Computed values

| formula | symmetry | method | formation energy from the elements [eV atom⁻¹] |
|---|---|---|---|
| Ba2 Bi1 Sn3 Zn4 | P-4m2 | r²SCAN | -0.46 |